Simulation summary

Formula; Symmetry; System; Theory; Remark; Result
NiCo2CuAl2; P-4m2; -; PET-OMat-S (machine-learned potential); -; energy of formation 0.15 eV/atom
tetragonal perovskite strontium hafnium oxide; -; -; DFT-PBE; without LO-TO splitting; top optical phonon 794 cm-1
Tl2ClI; -; atomically thin sheet, +1.5% biaxial strain in its plane; DFT-PBE; -; "mean distance to the nearest neighbour 3.123 Å; height between the outermost atoms 3.269 Å; shortest distance from Tl to its first shell of neighbours 2.977 Å; longest distance from Tl to its first shell of neighbours 3.484 Å"
Sn4Cu3Pt; P2/m; +1% biaxial strain in the (010) plane; DFT (LDA); -; "density of states within about 0.2 eV of the Fermi level 0.334 states/eV per atom; energy relative to the unstrained cell 1.408 meV/atom; mean in-plane stress, positive in tension 1.147 GPa"